{"compound": "CuAl2 (copper dialuminide)", "space_group": "I4/mcm", "system": "interstitial F (F_{i}), preferred site, F with 2 Al nearest neighbors, HF as F source and H2 as by-product", "method": "r2SCAN", "remark": "not checked against measurements", "solution energy E_sol excluding zero-point energy [eV]": -0.34, "heat of solution with zero-point correction [eV]": -0.40}
{"compound": "interstitial La atom in OSG (SiCOH) with two methyl groups per three Si atoms", "system": "defect charge +2, E_F at mid-gap, mean over cells (lowest-energy site in each)", "method": "r2SCAN", "remark": "not checked against measurements; the glass is a bond-switching model", "solution energy relative to bulk La [eV]": 0.47, "insertion energy relative to an isolated La atom [eV]": -3.46}
{"compound": "TaN", "space_group": "P-62m", "system": "interstitial F, most stable site, F next to 4 Ta and 6 N, F taken from F2 gas", "method": "r2SCAN+rVV10 on rescaled r2SCAN geometries", "remark": "not checked against measurements", "solution energy E_sol excluding zero-point energy [eV]": -1.26, "ZPE-corrected solution energy (ZPE from r2SCAN) [eV]": -1.20}
{"compound": "a-SiBCN containing 8 at.% H (Si28B24N54C8H10 cell)", "system": "one NH3 molecule, most stable site in a single supercell, center 2.24 Å from the nearest unperturbed host atom, shortest guest–host distance d(N–Si) = 2.05 Å", "method": "PBE0-D3(BJ) on r2SCAN+rVV10 geometries", "remark": "not checked against measurements; the glass is a bond-switching model; for the intact gas, which may also react with the glass", "E_sol (vs. free gas, < 0 if bound) [eV]": -1.38}
{"compound": "an extra Bi atom in organosilicate glass (SiCOH) with one methyl group to each Si", "system": "charge +1, Fermi level at mid-gap, mean over cells' lowest sites", "method": "PBEsol on r2SCAN geometries", "remark": "not checked against measurements; the glass is a bond-switching model", "solution energy relative to bulk Bi [eV]": 3.06, "insertion energy relative to an isolated Bi atom [eV]": 0.15}
{"compound": "ZrN (zirconium(III) nitride)", "space_group": "Fm-3m", "system": "interstitial Ti (Ti_{i})", "method": "PBEsol on r2SCAN geometries", "remark": "not checked against measurements", "solution energy of Ti relative to bulk Ti [eV]": 8.10}
{"compound": "CoSi2 (cobalt disilicide)", "space_group": "Fm-3m", "system": "Ti dopant on a Si site (Ti_{Si}), Δμ_i ≤ 0 and vacancy E_f ≥ 0 as the only bounds on the rich limits, no limits from other compounds", "method": "r2SCAN", "remark": "not checked against measurements", "solution energy of Ti under Co-rich conditions, relative to bulk Ti [eV]": -0.73, "solution energy of Ti under Si-rich conditions, relative to bulk Ti [eV]": -0.12}
{"compound": "porous organosilicate glass (SiCOH) with two methyl groups to three Si (modelled as Si27C18O45H54)", "system": "one CO2 molecule, at one cell's lowest site, centred 2.83 Å from the nearest atom of the undisturbed glass, closest contact O to H 2.72 Å", "method": "r2SCAN+rVV10", "remark": "not checked against measurements; the glass is a bond-switching model", "E_sol (vs. free gas, < 0 if bound) [eV]": -0.41, "zero-point energy (ZPE) contribution to the energy of solution [eV]": 0.02}
{"compound": "Si36O75H6 model of amorphous SiO2 with a 1:6 OH-to-Si ratio", "system": "one Ne atom, most stable site in a single supercell, center 2.92 Å from the nearest unperturbed host atom, shortest guest–host distance d(Ne–O) = 2.94 Å", "method": "r2SCAN+rVV10", "remark": "not checked against measurements; the glass is a bond-switching model", "E_sol (vs. free gas, < 0 if bound) [eV]": -0.17, "zero-point energy (ZPE) contribution to the energy of solution [eV]": 0.01}
{"compound": "one extra K atom in phosphosilicate glass whose P:Si atomic ratio is 1:8", "system": "defect charge +1, E_F at mid-gap, mean over cells (lowest-energy site in each)", "method": "DD-PBE0 on r2SCAN geometries", "remark": "not checked against measurements; the glass is a bond-switching model", "insertion energy relative to an isolated K atom [eV]": -3.81}
{"compound": "amorphous silicon nitride with 20 at.% incorporated H (SiN:H, simulated as Si44N62H26)", "system": "one CO molecule, most stable site in a single supercell, center 2.11 Å from the nearest unperturbed host atom, shortest guest–host distance d(C–H) = 2.05 Å", "method": "PBE0-D3(BJ) on r2SCAN+rVV10 geometries", "remark": "not checked against measurements; the glass is a bond-switching model; for the intact gas, which may also react with the glass", "E_sol (vs. free gas, < 0 if bound) [eV]": 0.24}
{"compound": "Ti2N", "space_group": "P42/mnm", "system": "Li on Ti's site, rich limits set by the pure elements or spontaneous vacancies, ignoring other compounds", "method": "r2SCAN", "remark": "not checked against measurements", "solution energy of Li under Ti-rich conditions, relative to bulk Li [eV]": 2.03, "solution energy of Li under N-rich conditions, relative to bulk Li [eV]": -0.17}
{"compound": "non-crystalline Si4O5N2", "system": "one HF molecule, most stable site in a single supercell, center 2.57 Å from the nearest unperturbed host atom, shortest guest–host distance d(H–O) = 1.63 Å", "method": "r2SCAN on r2SCAN+rVV10 geometries", "remark": "not checked against measurements; a learned potential made the glass; for the intact gas, which may also react with the glass", "E_sol (vs. free gas, < 0 if bound) [eV]": -0.42}
{"compound": "extra In atom in ordinary-density amorphous SiO2 built by bond switching", "system": "total cell charge 0, mean over cells of the lowest-energy site", "method": "PBEsol on r2SCAN geometries", "remark": "not checked against measurements; the glass is a bond-switching model", "solution energy relative to bulk In [eV]": 2.46, "insertion energy relative to an isolated In atom [eV]": -0.27}
{"compound": "Mo", "space_group": "Im-3m", "system": "Ru on Mo's site", "method": "PBEsol on r2SCAN geometries", "remark": "not checked against measurements", "solution energy of Ru relative to bulk Ru [eV]": 0.63}
{"compound": "Mo_i in a-Si:H ([H] = 10 at.%)", "system": "defect charge +1, E_F at mid-gap, mean over cells (lowest-energy site in each)", "method": "DD-PBE0 on r2SCAN geometries", "remark": "not checked against measurements; a learned potential made the glass; charge or spin leaves the guest in some cells; an electronic state is unsure; the glass settled further in some cells", "insertion energy relative to an isolated Mo atom [eV]": -5.34}
{"compound": "Ru (elemental ruthenium)", "space_group": "P6_3/mmc", "system": "Ni on a lattice site (Ni_{Ru})", "method": "RPBE on r2SCAN geometries", "remark": "not checked against measurements", "solution energy of Ni relative to bulk Ni [eV]": 0.38}
{"compound": "MoSi2 (moly disilicide)", "space_group": "I4/mmm", "system": "Ag dopant on a Mo site (Ag_{Mo})", "method": "PBEsol on r2SCAN geometries", "remark": "not checked against measurements; may not be converged with the cell's size", "solution energy of Ag relative to bulk Ag and bulk Mo [eV]": 4.01}
{"compound": "an extra Be atom in amorphous TaN", "system": "relaxed from the largest voids, mean over sites", "method": "RPBE on r2SCAN geometries", "remark": "not checked against measurements; a learned potential made the glass", "solution energy relative to bulk Be [eV]": -0.26}
{"compound": "an extra K atom in amorphous LaAlO3", "system": "charge +1, Fermi level at mid-gap, mean over cells' lowest sites", "method": "r2SCAN", "remark": "not checked against measurements; a learned potential made the glass", "solution energy relative to bulk K [eV]": -0.81, "insertion energy relative to an isolated K atom [eV]": -1.65}
{"compound": "amorphous Si40C44H60 (SiC:H, [H] = 42 at.%)", "system": "one Xe atom, most stable site in a single supercell, center 1.5 Å from the nearest unperturbed host atom, shortest guest–host distance d(Xe–H) = 2.42 Å", "method": "r2SCAN+rVV10", "remark": "not checked against measurements; the glass is a bond-switching model", "E_sol (vs. free gas, < 0 if bound) [eV]": 1.14, "zero-point energy (ZPE) contribution to the energy of solution [eV]": 0.02}
{"compound": "amorphous TeO2 with one added Cu atom", "system": "defect charge +2, E_F at mid-gap, mean over cells (lowest-energy site in each)", "method": "HSE06 on r2SCAN geometries", "remark": "not checked against measurements; a learned potential made the glass", "insertion energy relative to an isolated Cu atom [eV]": -2.75}
{"compound": "an extra In atom in fluorosilicate glass (SiOF) with 7% F", "system": "charge +3, Fermi level at mid-gap, mean over cells' lowest sites", "method": "PBEsol on r2SCAN geometries", "remark": "not checked against measurements; the glass is a bond-switching model", "solution energy relative to bulk In [eV]": 7.33, "insertion energy relative to an isolated In atom [eV]": 4.61}
{"compound": "V (vanadium metal)", "space_group": "Im-3m", "system": "N at a vacancy trap site, N coordination: 5 V, incl. E_f(vacancy), N source: NH3, H2 released", "method": "PBEsol on rescaled r2SCAN geometries", "remark": "not checked against measurements; run without spin, though r2SCAN would give the crystal moments; a site further from the vacancy may bind it more", "solution energy E_sol excluding zero-point energy [eV]": 0.65, "ZPE-corrected solution energy (ZPE from r2SCAN) [eV]": 0.24}